According to PET-OMat-S (machine-learned potential), HfZr2Ti3N6 (hafnium zirconium titanium nitride) in C2/m, No. 12 has an enthalpy of formation of -1.76 eV/atom.
According to r2SCAN+rVV10, ordered TlI0.5Cl0.5 in Amm2, No. 38 (+1% (001) biaxial strain) has an average volume per atom of 35.0 Å^3/atom.
According to r²SCAN, TiPSe in Immm has a wavenumber of the lowest-lying optical phonon at the Brillouin zone centre (negative if imaginary) of 134.8 cm⁻¹.
According to MACE-MPA-0 (machine-learned potential), Heusler NbCo2Al in Fm-3m (+1.6% biaxial strain in the (001) plane, other dimensions held) (remark: without LO-TO splitting) has a highest-frequency Γ mode without LO–TO splitting of 311 cm⁻¹.